Simulation summary

r2SCAN+U+rVV10 predicts that Cs2W2O7 [Cmce] has a volume of 20.1 Å³ per atom.
DFT-PBEsol gives Hg4Hf6C5 [P-3m1] a volume of 16.1 Å³ per atom.
DFT-r2SCAN predicts that Al2ZnRh2Li2Si [P-4m2] has a volume of 13.1 Å³ per atom.
DFT-r2SCAN gives LiMgBN2 [I-4m2] a volume of 12.6 Å³ per atom.
DFT-HSE06 predicts that Mg2NiO3 [Immm] has a volume of 9.2 Å³ per atom.
DFT-r2SCAN gives WLa6O12 [R-3] a volume of 16.0 Å³ per atom.
DFT-r2SCAN predicts that Ga13Cs3As10 [R-3] has a volume of 24.6 Å³ per atom.
DFT-r2SCAN predicts that VBaF7 [Pa-3] has a volume of 12.8 Å³ per atom.